La₂HfO₂(AsO₄)₂ (space group Pbcn, No. 60), treated as non-magnetic
functional: r²SCAN+rVV10
crystal density: 6.56 g/cm^3
cohesive energy (E_coh): 6.19 eV/atom

XeBr₂ (xenon dibromide) (space group Pmma, No. 51)
functional: r²SCAN+rVV10
net magnetic moment μ: 0.00 μB per atom

Co₂Ni₃B₂ (space group C2/c, No. 15)
functional: DFT (r2SCAN)
remark: the magnetic order is undecided
net magnetic moment μ: 0.45 μB per atom

ScTa3 (space group P4/nmm)
functional: DFT (r2SCAN)
volume: 19.7 Å³ per atom